Simulation summary

| crystal | space group | functional | filled d-band upper edge position [eV] |
|---|---|---|---|
| MgCuGa | No. 189 | r2SCAN | -2.74 |